Calculated properties

Q: What does r2SCAN molecular dynamics give for one impact of a neutral 50 eV Ar atom on p(2×2) asymmetric-dimer model of clean Si(100) (incident at 55° from the normal, on a line that passes 0.80 Å from Si at the top and 1.31 Å from Si 1.4 Å below the top, slab at 0 K, depths below the host's highest atom, negative above it) (remark: one trajectory, not a mean)?
A: The projectile dNN (t = 23.5 fs) is 1.70 angstrom, the projectile dNN (t = 30.1 fs) is 2.52 angstrom, the projectile dNN (t = 49 fs) is 2.07 angstrom, the projectile dNN (t = 68.2 fs) is 2.78 angstrom, the projectile dNN (t = 93.7 fs) is 2.53 angstrom and the projectile dNN (t = 112.8 fs) is 3.83 angstrom.

Q: What does r2SCAN molecular dynamics give for one impact of a neutral 15 eV He atom on bare W(100) (incident along the normal, on a line that passes 1.18 Å from W at the top and 1.37 Å from W 1.5 Å below the top, slab at 0 K, depths below the host's highest atom, negative above it) (remark: one trajectory, not a mean)?
A: The projectile dNN (t = 264.1 fs) is 1.91 angstrom.

Task: estimate the r2SCAN molecular dynamics result for one impact of a neutral 6.8 eV Xe atom on clean Pt(111) surface (incident at 45° from the normal, on a line that passes 1.34 Å from Pt at the top and 1.03 Å from Pt at the top, slab at 0 K, depths below the host's highest atom, negative above it) (remark: one trajectory, not a mean).
Answer: projectile dNN (t = 133.1 fs) 2.24 angstrom, projectile dNN (t = 193.1 fs) 2.75 angstrom, projectile dNN (t = 250.3 fs) 3.23 angstrom, projectile dNN (t = 278.4 fs) 3.61 angstrom and projectile dNN (t = 335.1 fs) 4.55 angstrom

Q: What does r2SCAN molecular dynamics give for one impact of a neutral 5 eV O atom on HfO2(-111) (monoclinic, clean surface) (incident along the normal, aimed at a point 0.1 Å from the highest Hf atom, on a line that passes 1.69 Å from O at the top and 0.10 Å from Hf 0.9 Å below the top, slab at 0 K, depths below the host's highest atom, negative above it) (remark: one trajectory, not a mean)?
A: The projectile dNN (t = 1.2 fs) is 3.58 angstrom, the projectile dNN (t = 9.2 fs) is 3.04 angstrom, the projectile dNN (t = 17.1 fs) is 2.54 angstrom, the projectile dNN (t = 24.7 fs) is 2.10 angstrom, the projectile dNN (t = 34.5 fs) is 1.53 angstrom and the projectile dNN (t = 45.4 fs) is 1.51 angstrom.

Task: estimate the r2SCAN molecular dynamics result for one impact of a neutral 15 eV Ar atom on clean Cu(111) surface (incident along the normal, aimed at a point 0.1 Å from the highest Cu atom, on a line that passes 0.10 Å from Cu at the top and 1.36 Å from Cu 2.1 Å below the top, slab at 0 K, depths below the host's highest atom, negative above it) (remark: one trajectory, not a mean).
Answer: projectile dNN (t = 79.2 fs) 3.42 angstrom, projectile dNN (t = 98 fs) 3.90 angstrom and projectile dNN (t = 116.7 fs) 4.42 angstrom

Q: What does r2SCAN molecular dynamics give for one impact of a neutral 48 eV Ar atom on (0001) plane of graphite (incident along the normal, on a line that passes 0.70 Å from C at the top and 0.72 Å from C at the top, slab at 0 K, depths below the host's highest atom, negative above it) (remark: one trajectory, not a mean)?
A: The projectile dNN (t = 0.9 fs) is 3.39 angstrom, the projectile dNN (t = 5.1 fs) is 2.76 angstrom, the projectile dNN (t = 9.4 fs) is 2.15 angstrom, the projectile dNN (t = 14.1 fs) is 1.64 angstrom, the projectile dNN (t = 17.3 fs) is 1.46 angstrom and the projectile dNN (t = 21.5 fs) is 1.50 angstrom.

Task: estimate the r2SCAN molecular dynamics result for one impact of a neutral 25 eV Ar atom on rearranged amorphous Si3N4 with F and NH (incident along the normal, on a line that passes 0.33 Å from H 1.0 Å below the top and 0.78 Å from N 1.8 Å below the top, slab at 0 K, depths below the host's highest atom, negative above it) (remark: one trajectory, not a mean; a learned potential made the glass).
Answer: projectile dNN (t = 1.2 fs) 2.97 angstrom, projectile dNN (t = 7.1 fs) 2.33 angstrom, projectile dNN (t = 13 fs) 1.73 angstrom, projectile dNN (t = 19.1 fs) 1.45 angstrom, projectile dNN (t = 23.4 fs) 1.75 angstrom and projectile dNN (t = 26.9 fs) 1.89 angstrom

Task: estimate the r2SCAN molecular dynamics result for one impact of a neutral 15 eV Ar atom on single layer of MoS2 (incident along the normal, aimed at a point 0.1 Å from the middle of the widest gap between the top atoms, on a line that passes 1.73 Å from S at the top and 1.87 Å from S at the top, slab at 0 K, depths below the host's highest atom, negative above it) (remark: one trajectory, not a mean).
Answer: projectile dNN (t = 1.3 fs) 3.72 angstrom, projectile dNN (t = 8.9 fs) 3.16 angstrom, projectile dNN (t = 16.7 fs) 2.65 angstrom, projectile dNN (t = 25 fs) 2.25 angstrom, projectile dNN (t = 33.2 fs) 2.12 angstrom and projectile dNN (t = 39 fs) 2.17 angstrom

Q: What does r2SCAN molecular dynamics give for one impact of a neutral 25 eV Cl atom on clean Mo(110) surface (incident along the normal, on a line that passes 0.87 Å from Mo at the top and 0.84 Å from Mo 2.1 Å below the top, slab at 0 K, depths below the host's highest atom, negative above it) (remark: one trajectory, not a mean)?
A: The projectile dNN (t = 0.7 fs) is 3.52 angstrom, the projectile dNN (t = 5.9 fs) is 2.91 angstrom, the projectile dNN (t = 10.9 fs) is 2.31 angstrom, the projectile dNN (t = 16.1 fs) is 1.75 angstrom, the projectile dNN (t = 20.6 fs) is 1.52 angstrom and the projectile dNN (t = 24.3 fs) is 1.68 angstrom.